DFT results

DFT (PBEsol) predicts that Ta substituting for Ge (site 2 of 3) in IrGe4 [P3121] (1 in 24) has a mean density of states in a window of roughly ±0.4 eV centred on EF of 0.254 states/eV per atom.
optB88-vdW gives Sb substituting for Te in Y4GeBi2Te [P2/m] (1 in 4) a mean density of states in a window of roughly ±0.4 eV centred on EF of 0.247 states/eV per atom.
vdW-DF-cx predicts that manganese at the nickel position in tetragonal Fe2NiZnN [P4/mmm, No. 123] (25% Mn doping) has a mean density of states in a window of roughly ±0.4 eV centred on EF of 0.916 states/eV per atom, a spin polarization near EF of -30.47 %, a total spin moment ms of the cell of 18.83 μB and a largest atomic spin magnetic moment of 2.698 μB.
DFT (PBEsol) predicts that Ba4Pd8As4Bi3Sb [Amm2] (remark: doubtful: it relaxed to a cell whose proportions differ from the given one's by over 8%) has a mean density of states in a window of roughly ±0.4 eV centred on EF of 0.444 states/eV per atom and a ΔH_mix relative to BaPd2AsSb (I4/mmm) and BaPd2AsBi (I4/mmm) of 0.164 meV/atom.
DFT-LDA gives a neutral germanium vacancy in orthorhombic Si4C3Ge [Amm2, No. 38] (32-atom simulation cell) a mean density of states in a window of roughly ±0.4 eV centred on EF of 0.115 states/eV per atom.
r2SCAN meta-GGA predicts that a neutral nitrogen interstitial defect in cubic Ag4BiSb [F-43m, No. 216] (24-atom simulation cell) has a mean density of states in a window of roughly ±0.4 eV centred on EF of 0.332 states/eV per atom.
DFT-LDA gives zinc at the magnesium position in hexagonal MgYIn [P-62m, No. 189] (11.1% Zn doping) a mean density of states in a window of roughly ±0.4 eV centred on EF of 0.332 states/eV per atom.
DFT (PBEsol) gives arsenic at the cobalt position in tetragonal Ta2Co [I4/mcm, No. 140] (1/8 substitution) a mean density of states in a window of roughly ±0.4 eV centred on EF of 0.908 states/eV per atom.
MS0 gives Ti2MoPd [P4/mmm] a mean density of states in a window of roughly ±0.4 eV centred on EF of 0.693 states/eV per atom.
DFT (PBEsol) predicts that orthorhombic CaZnIn4 [Cmcm, No. 63] (remark: doubtful) has a mean density of states in a window of roughly ±0.4 eV centred on EF of 0.363 states/eV per atom.
HSE12s predicts that a neutral C vacancy in Ti8AlC4 [I4/m] (26-atom cell) has a mean density of states in a window of roughly ±0.4 eV centred on EF of 0.488 states/eV per atom.
WC predicts that cubic Pd7Te [Fm-3m, No. 225] has a mean density of states in a window of roughly ±0.4 eV centred on EF of 1.226 states/eV per atom.